formula; space group; theory; result; experiment
Cs3MgF5; #123; DFT (r2SCAN); "density 4.69 g/cm³; energy above competing phases 9 meV/atom; cohesive energy 4.13 eV/atom"; -
YThPd2; #38; DFT (r2SCAN); "density 9.46 g/cm³; energy above competing phases -12 meV/atom; cohesive energy 5.43 eV/atom; states at Fermi level 0.88 per eV per atom"; -
Zr5GeSb3; P63/mcm; DFT (r2SCAN); "density 7.77 g/cm³; energy above competing phases -21 meV/atom; cohesive energy 5.32 eV/atom; states at Fermi level 0.49 per eV per atom"; -
Sm2Pd2In; #127; DFT (r2SCAN); "density 9.12 g/cm³; energy above competing phases -17 meV/atom; states at Fermi level 0.54 per eV per atom"; -
Sr7YAl16Si16O64; P-3; DFT (r2SCAN); "density 3.06 g/cm³; energy above competing phases 35 meV/atom; cohesive energy 6.41 eV/atom; states at Fermi level 0.06 per eV per atom"; -
Ni2PtCu; #123; DFT (r2SCAN); "density 12.93 g/cm³; energy above competing phases 46 meV/atom; cohesive energy 4.79 eV/atom; states at Fermi level 0.77 per eV per atom"; -
AuNb2Se6; C2/m; r2SCAN+rVV10; "density 6.98 g/cm³; energy above competing phases 20 meV/atom; cohesive energy 4.42 eV/atom; states at Fermi level 0.34 per eV per atom"; -
BaSi2-type SrGe2; -; r2SCAN+rVV10; "density 4.85 g/cm³; energy above competing phases 24 meV/atom; cohesive energy 3.93 eV/atom"; -
Cu2ZnSiTe2Se2; C2; r2SCAN+rVV10; "density 5.62 g/cm³; energy above competing phases 35 meV/atom; cohesive energy 3.47 eV/atom"; -
Ga2AlN3; #36; DFT (r2SCAN); "density 5.21 g/cm³; energy above competing phases 1 meV/atom; cohesive energy 4.90 eV/atom"; -
LaHBr; #166; r2SCAN+D4; "density 4.97 g/cm³; energy above competing phases -44 meV/atom; states at Fermi level 0.15 per eV per atom"; -
Sr2Ga2O5; #61; r2SCAN+rVV10; "density 5.27 g/cm³; energy above competing phases -10 meV/atom; cohesive energy 5.34 eV/atom"; -
RhAs3; #204; r2SCAN+rVV10; "density 7.16 g/cm³; energy above competing phases -61 meV/atom; cohesive energy 4.25 eV/atom; states at Fermi level 0.01 per eV per atom"; density = 7.21 g/cm³ (skutterudite, 298 K, X-ray density)
Ag2InGaSe4; #82; r2SCAN+rVV10; "density 5.70 g/cm³; energy above competing phases 1 meV/atom; cohesive energy 3.35 eV/atom"; -
CaLaFeTiO6; #7; DFT (r2SCAN); "density 5.37 g/cm³; energy above competing phases 17 meV/atom; cohesive energy 6.34 eV/atom"; -
Rb3Br2Cl; P4/mmm; r2SCAN+rVV10; "density 3.86 g/cm³; energy above competing phases 5 meV/atom; cohesive energy 3.21 eV/atom"; -